SnSi9 [R3m, no. 160] (on the lattice of GeSi9) was studied in GFN1-xTB (tight binding) (remark: doubtful: so small a gap may close between the k-points), where its calculated band gap equals 0.1 eV.
Within B3LYP, NaMnO2 [P-1] (-3% biaxial strain in the (001) plane) is found to have a calculated band gap of 4.0 eV.